## Rb2Nb(IO3)6 [R-3]
r²SCAN results
other spins edge below the valence band top: 2.90 eV
other spins edge above the conduction band bottom: 0.21 eV

## ScTiCo [P4/nmm]
r²SCAN results
quadrupole coupling size (Ti): 9.63 MHz
highest NQR line (Ti): 2.06 MHz
field gradient Vzz (Co): -0.06 ×10²¹ V/m²
field gradient's asymmetry (Co): 0.00
quadrupole coupling size (Co): 0.607 MHz
highest NQR line (Co): 0.130 MHz